At the r2SCAN+D3(BJ)-ATM level, the (100) surface of ZnO (Pnma) (14.2 Å film) shows an ionization energy of 6.06 eV. When ZnO (P63mc) is measured, the ionisation energy is 7.82 eV (photothreshold).